DFT results

Task: estimate the r²SCAN with HSE06 band edges result for a rhenium atom occupying a zinc lattice site (ReZn) in ordered Mg0.5Zn0.5O (space group Pmc2_1) (atomically ordered alloy) (remark: a charge may not be stable).
Answer: highest stable charge 4 e